Simulation summary

Compound  Space group  Theory  Shortest distance from Zn to its first shell of neighbours [Å]  Longest distance from Zn to its first shell of neighbours [Å]
Be1 Cd4 Te8 Zn3  Pm, #6  LDA  2.576  2.653
Mg1 O4 Zn3  Cm, #8  r2SCAN  1.970  1.994
Cd1 O2 Zn1  Cm, #8  PBEsol  1.954  2.006
Mg3Cd3Zn2S8  C2/m  PBE  2.543  2.649
Cd3ZnSSe3  Pm  PBE  2.378  2.547
Ba1 O1 Se1 Zn1  Pm, #6  PBE  1.887  2.038
Mg3 O4 Zn1  C2/m, #12  PBEsol  2.134  2.140
Mg1 O2 Zn1  Cm, #8  PBE  1.990  2.019
zinc metastannate (ZnSnO₃)  C2/m, #12  LDA  1.895  1.982
Mg5 O6 Zn1  C2/m, #12  PBE  2.156  2.160
ZnSiO3  C2/m  PBEsol  1.898  2.001
Ga1 Li2 Sb1 Zn2  Pm, #6  PBE  2.489  3.032
O1 S1 Zn2  Cm, #8  PBEsol  1.960  2.024
Cd5 S5 Se1 Zn1  P2, #3  r2SCAN  2.353  2.359
Mg1 N4 Si2 Zn1  Pc, #7  PBE  2.066  2.100